First-principles data

- Li4OCl2 in I4/mmm, #139: r2SCAN nearest neighbours (Li–O) 1.89 Å, nearest neighbours (Li–Cl) 2.53 Å
- Co4IrGa5 in P4/mmm, #123: r2SCAN nearest neighbours (Co–Ga) 2.47 Å, nearest neighbours (Ir–Ga) 2.60 Å
- C12H26O2 in P21/c: r²SCAN+rVV10 nearest neighbours (H–O) 0.98 Å, nearest neighbours (C–H) 1.09 Å
- Ti3TaTe8 in R-3m, #166: r²SCAN+rVV10 nearest neighbours (Ti–Te) 2.77 Å, nearest neighbours (Ta–Te) 2.79 Å
- Sc5Cu4Ag in P4/mmm, #123: r2SCAN nearest neighbours (Sc–Cu) 2.80 Å, nearest neighbours (Sc–Ag) 2.95 Å
- Rh2Pt9Au in P4/mmm, #123: r2SCAN nearest neighbours (Rh–Pt) 2.75 Å, nearest neighbours (Pt–Pt) 2.76 Å, nearest neighbours (Pt–Au) 2.78 Å
- La6Si2AsI3 in C2/m, #12: r²SCAN+rVV10 nearest neighbours (La–Si) 2.98 Å, nearest neighbours (La–As) 3.01 Å, nearest neighbours (La–I) 3.42 Å
- Ba2HBr2F in P-4m2, #115: r²SCAN+rVV10 nearest neighbours (Ba–F) 2.66 Å, nearest neighbours (Ba–H) 2.66 Å, nearest neighbours (Ba–Br) 3.38 Å
- Mg5ZnIn in P4/mmm, #123: r2SCAN nearest neighbours (Mg–Zn) 2.76 Å, nearest neighbours (Mg–Mg) 3.14 Å, nearest neighbours (Mg–In) 3.16 Å
- MgAs2Se4 in R-3m, #166: r²SCAN+rVV10 nearest neighbours (As–Se) 2.61 Å, nearest neighbours (Mg–Se) 2.70 Å
- ScH2Cl3 in P6_3/mmc, #194: r²SCAN+rVV10 nearest neighbours (H–H) 0.74 Å, nearest neighbours (Sc–Cl) 2.49 Å
- C12H14N4S2 in P-1, #2: r²SCAN+rVV10 nearest neighbours (C–H) 1.08 Å, nearest neighbours (C–N) 1.33 Å, nearest neighbours (C–S) 1.75 Å